* monoclinic Mo<sub>7</sub>W<sub>5</sub> (P2/m, #10): SCAN+rVV10 electronic DOS in a window of about ±0.4 eV centered on the Fermi energy 0.524 states/eV per atom
* triclinic Au<sub>7</sub>Sb<sub>3</sub> (P-1, #2), neutral Au on the Sb site (Au<sub>Sb</sub>) (10-fold site), supercell of 30 atoms: rev-vdW-DF2 electronic DOS in a window of about ±0.4 eV centered on the Fermi energy 0.384 states/eV per atom
* Ti2Co3Al3 (P4mm), neutral Al vacancy (12-fold site), 32-atom cell: r2SCAN+rVV10 electronic DOS in a window of about ±0.4 eV centered on the Fermi energy 0.628 states/eV per atom
* TiWMoAl₉ intermetallic (Fmm2): r2SCAN+SOC electronic DOS in a window of about ±0.4 eV centered on the Fermi energy 0.327 states/eV per atom
* orthorhombic FeTaAs (Pnma, #62), Sc atom occupying a Ta lattice site (Sc<sub>Ta</sub>), on 1 of 8 sublattice sites: DFT-PBEsol electronic DOS in a window of about ±0.4 eV centered on the Fermi energy 0.613 states/eV per atom
* tetragonal Ir<sub>3</sub>MoZr<sub>4</sub> (I4/mmm, #139), Fe atom occupying an Ir lattice site (Fe<sub>Ir</sub>) (site 2 of 2), on 1 of 12 sublattice sites: DFT (r2SCAN) electronic DOS in a window of about ±0.4 eV centered on the Fermi energy 0.426 states/eV per atom, spin polarization around the Fermi energy 7.37 %, net spin magnetic moment per cell 0.923 μ_B, largest atomic spin magnetic moment 1.853 μ_B
* monoclinic Pt<sub>2</sub>TaS<sub>2</sub>Se<sub>4</sub> (Cm, #8), neutral S on the Se site (S<sub>Se</sub>) (site 3 of 4), supercell of 27 atoms: HSE06+D3(BJ) electronic DOS in a window of about ±0.4 eV centered on the Fermi energy 0.243 states/eV per atom
* cubic Re<sub>3</sub>As<sub>7</sub> (Im-3m, #229), Ge atom occupying an As lattice site (Ge<sub>As</sub>) (next to 1 As and 3 Re), on 1 of 28 sublattice sites: OFR2 electronic DOS in a window of about ±0.4 eV centered on the Fermi energy 0.432 states/eV per atom